First-principles data

Formula, Space group, Theory, net magnetic moment μ [μ_B/atom]
tetragonal Ga3CoMn2, P4/mmm, DFT (PBEsol), 0.0
monoclinic PuNaKCl6, Cm, PBEsol+SOC, 0.4
tetragonal SnIr2U2, P4/mbm, HSE06 hybrid DFT, 0.8
monoclinic NiCr3Na4O8, P2/m, r2SCAN meta-GGA, 0.6